Compound & Symmetry & Theory & Lowest optical phonon at the zone centre (negative if imaginary) [cm⁻¹] & Mean electronic relative permittivity & Long-wavelength refractive index (mean over directions) \\
\hline
Hf2ZrS6 & P-3m1 & r²SCAN+D3(BJ) & 20.41 & 7.714 & 2.777 \\